First-principles data

LDA (VWN) predicts that a (100) film of TaMo (about 10 Å thick, with W for the outermost Ta) has a D(E) averaged from about 0.2 eV below to about 0.2 eV above E$_{F}$ of 1.587 states/eV per atom. PBEsol gives Heusler Ni2MnSn [Fm-3m] a D(E) averaged from about 0.2 eV below to about 0.2 eV above E$_{F}$ of 0.642 states/eV per atom, a Fermi-surface average of v$_{F}$ of 4.460 10⁵ m/s, a spin polarization around the Fermi energy of -27.18 % and a max. atomic spin moment m$_{s}$ of 3.437 Bohr magnetons.